compound, space group, system, functional, remark, result
orthorhombic Mg2Pd2Sn, Immm, -, DFT-HSE06, -, density of states within about 0.2 eV of the Fermi level 0.306 states/eV per atom
rhombohedral NaRb2TlCl6, R-3, -, vdW-DF3-opt1, -, energy of formation -1.65 eV/atom
rhombohedral VPbO2, R-3m, +1% uniaxial strain along [11-20], DFT (LDA), -, net moment 0.45 μB/atom
trigonal RbMgInCl6, P312, -, DFT-PBEsol, -, volume 29.8 Å³/atom
tetragonal HfGeN2O, I4mm, -, MACE-MPA-0 (machine-learned potential), -, bulk modulus 136 GPa
tetragonal TiNbSe, P4/nmm, -, rVV10, -, computed band gap 0.00 eV
orthorhombic YScN2, Pmmn, +0.75% biaxial strain in the (001) plane, DFT-HSE06, -, computed band gap 0.95 eV
cubic TiRuAl2, F-43m, at 4 GPa, PET-OMat-S (machine-learned potential), -, volume 14.2 Å³/atom
tetragonal LaAg2Al2, I4/mmm, -0.75% biaxial strain in the (110) plane, DFT-r2SCAN, without LO-TO splitting, top optical phonon 343 cm-1
orthorhombic Mg2Cd2ZnS5, Imm2, -, DFT-r2SCAN, -, lattice constant a 4.017 Å; lattice constant b 4.019 Å; lattice constant c 28.55 Å; density 3.596 g/cm³; mean distance to the nearest neighbour 2.440 Å
orthorhombic Sr2HfO4, Pbam, +3% biaxial strain in the (001) plane, N12-SX, -, computed smallest direct gap 5.178 eV
Li3SbS4, P-43m, -, DFT-HSE06, -, computed smallest direct gap 2.466 eV
orthorhombic V2Ni2PtPd, Pmm2, -, DFT-r2SCAN, -, lattice constant a 2.666 Å; lattice constant b 3.587 Å; lattice constant c 8.000 Å; density 11.30 g/cm³; mean distance to the nearest neighbour 2.568 Å; shortest distance from Pd to its first shell of neighbours 2.606 Å
tetragonal Nb2Pd, I4/mcm, -0.8% biaxial strain in the (001) plane, MACE-MPA-0 (machine-learned potential), -, volume 17.4 Å³/atom
rhombohedral CuAu2In4, R-3m, -, PET-OMat-S (machine-learned potential), -, shear modulus (Hill average) 13.88 GPa; Young's modulus (Hill average) 38.84 GPa; elastic constant C11 74.64 GPa; elastic constant C12 62.39 GPa; elastic constant C13 47.41 GPa; elastic constant C33 119.6 GPa
rhombohedral TlCu2InCl6, R-3, at 2 GPa, vdW-DF-cx, doubtful: it relaxed to a cell whose proportions differ from the given one's by over 8%, computed smallest direct gap 1.652 eV
tetragonal Nb3W2, I4/mmm, -, DFT-HSE06, -, density of states within about 0.2 eV of the Fermi level 0.739 states/eV per atom
monoclinic Rb2BiSbO4, C2, -, MS0, -, volume 21.7 Å³/atom
rhombohedral Cd2HgZn2Se5, R3m, on the lattice of Cd2HgZn2S5, GAM, -, computed smallest direct gap 0.523 eV
rhombohedral In5Ga2P5As2, R3m, -, SCAN+rVV10, doubtful: it includes the strain energy of another functional's geometry, energy of formation -0.31 eV/atom
orthorhombic PbZnSn2Se4, Pmmm, -, DFT-PBEsol, -, bulk modulus 58 GPa
tetragonal AuGeP2, I-42d, -, MACE-MPA-0 (machine-learned potential), -, lowest optical phonon at the zone centre (negative if imaginary) 47.90 cm⁻¹
monoclinic InGa3Se4Te2, Cm, -, DFT-HSE06, -, energy of formation -0.57 eV/atom
monoclinic TiHfTaGe6, P2, at 4.5 GPa, DFT-r2SCAN, -, density of states within about 0.2 eV of the Fermi level 0.274 states/eV per atom
rhombohedral Ti2W5, R-3m, -, EAM (force field), -, shear modulus (Hill average) 113.0 GPa; Young's modulus (Hill average) 289.5 GPa; elastic constant C11 385.7 GPa; elastic constant C12 147.6 GPa; elastic constant C13 129.8 GPa; elastic constant C33 394.2 GPa
hexagonal Nb2BSb, P6_3/mmc, -, DFT-HSE06, -, density of states within about 0.2 eV of the Fermi level 0.264 states/eV per atom
tetragonal Au2BrI, P-42_1m, +1% uniaxial strain along [110], r²SCAN+D3(BJ), -, "energy relative to the unstrained cell 0.160 meV/atom; uniaxial stress, positive in tension 0.167 GPa"
Ba2GeO4, I4/mmm, -1% uniaxial strain along [001], DFT-HSE06, -, lowest optical phonon at the zone centre (negative if imaginary) 103.4 cm⁻¹
monoclinic Cu2HgSiSe3S, Cm, -, MS2, doubtful: it includes the strain energy of another functional's geometry, energy of formation -0.26 eV/atom
Ag3SO4F, P-43m, -3% uniaxial strain along [110], DFT-HSE06, without LO-TO splitting, top optical phonon 1095 cm-1
orthorhombic SrInAlTe2Se2, Pnc2, -, DFT-r2SCAN, -, mean electron mass 0.26 m_e
orthorhombic Cs2PdSe2, Immm, -, SCAN, -, volume 32.4 Å³/atom